compound; space group; method; theoretical band gap [eV]
scheelite-type barium tungstate; I4_1/a, No. 88; HSE06; 6.3
Zn4Se3S; I-42m; HSE06; 2.5
ZnAlSbTe; R3m, No. 160; HSE06; 2.0
lanthanum zirconate pyrochlore; -; an optimally tuned hybrid with spin-orbit coupling; 6.2
Ga8As7P; F-43m, No. 216; HSE06; 1.4
RbNbO3 (rubidium niobate); C2/m, No. 12; HSE06; 4.5
K3In2Te4; Pnnm, No. 58; HSE06; 0.0
Mg2HgCdS4; I-42m, No. 121; HSE06; 2.6
AgMgInSe3; I-42d; r2SCAN+rVV10; 1.2
Li2SrSiTe4; I-42m, No. 121; HSE06+D3; 1.1
CaY2S4; Pnma, No. 62; r2SCAN; 1.9
spinel Y2CdS4; Fd-3m; r2SCAN; 1.6
CaHg2Se2S; Cmc2_1, No. 36; HSE06; 1.6
Ag2MgSiSe4; Pc, No. 7; HSE06; 2.3
AgPb15Zr16O48; R3; r2SCANh; 0.0
Ra2Ge; Fm-3m, No. 225; HSE06; 0.0